1. In2AlSc2Y3N8 (space group P2/m): optB88-vdW (remark: doubtful: it includes the strain energy of another functional's geometry) mixing energy relative to Y3Sc3In2N8 and Y3Al3In2N8 in the P2/m structure 9.881 meV/atom
2. In2Al2ScY3N8 (space group P2/m): MACE-MPA-0 (machine-learned potential) (remark: doubtful: the cell and its end members may not have kept one structure) mixing energy relative to Y3Sc3In2N8 and Y3Al3In2N8 in the P2/m structure 26.98 meV/atom